DFT results

* the reaction cyclo[CCHCHCHCHCH]* → cyclo[CCCHCHCHCH]* + H* on Ru(0001): optB88-vdW//rev-vdW-DF2 (remark: not checked against measurements) ΔE_rxn (species adsorbed separately) 0.29 eV
* elementary step H2* → 2H* on Mo(321) with a Si precoverage of 16.2 × 10¹⁴ atoms/cm², 1.11 nm² surface supercell: optB88-vdW//rev-vdW-DF2 (remark: not checked against measurements) ΔE_rxn (species adsorbed separately) -0.27 eV